crystal  system  theory  remark  log10 θ_mol,eq (fractional, non-reactive) at 250 °C
amorphous SiO2 with 4.1 Si-CH3 groups/nm²  methoxo(methyl)bis(methylcyclopentadienyl)hafnium adsorbed, lateral cell area 1.45 nm², under 10 Pa of gas  transition-state theory on HSE06-D3(BJ)//r2SCAN+rVV10  not checked against measurements; one patch of a glass that a learned potential made; the slab may have a lower form  -7.0
amorphous HfO2 with 6.7 OH/nm²  bis(ethylcyclopentadienyl)ruthenium adsorbed on a full inhibitor layer of trimethoxy(propyl)silane (bound by Si(nPr)(OMe)3 + H* → SiC5H13O2* + CH4O; 2.5 per nm²), lateral cell area 1.19 nm², under 10 Pa of gas  transition-state theory on r2SCAN+rVV10  not checked against measurements; one patch of a glass that a learned potential made; with estimated vibrations  -8.0
clean Ru(0001) surface  pentakis(dimethylamido)tantalum adsorbed on a full inhibitor layer of butanethiol (bound by BuSH → C4H9S* + ½ H2; 5.7 per nm²), less one molecule per cell,, lateral cell area 1.57 nm², under 10 Pa of gas  transition-state theory on optB88-vdW//r2SCAN+rVV10  not checked against measurements; with estimated vibrations  -7.3
a-Si3N4 slab terminated by NH2 (4.3 nm⁻²) and NH (4.3 nm⁻²)  H2 adsorbed on a full inhibitor layer of 1,2,4-triazole (bound by triazole + NH2* → C2H2N3* + NH3; 3.4 per nm²), lateral cell area 1.16 nm², under 10 Pa of gas  transition-state theory on optB88-vdW//r2SCAN+rVV10  r2SCAN+rVV10 missed its lab check on layers' densities and losses; one patch of a glass that a learned potential made; the slab has a lower form  -8.0
bare W(110)  dicarbonyl(methylcyclopentadienyl)(nitrosyl)molybdenum adsorbed on a full inhibitor layer of (dimethylamino)trimethylsilane (bound by SiMe3(NMe2) → SiC5H14N* + ½ H2; 2.0 per nm²), less one molecule per cell,, 1.48 nm² cell, gas at 10 Pa  transition-state theory on r2SCAN+rVV10  not checked against measurements; with estimated vibrations  0.0